Calculated properties

Crystal & Space group & Method & Hole conductivity effective mass (directional harmonic mean) [m₀] \\
\hline
PbMgSSe & R-3m & DFT-r2SCAN & 0.287 \\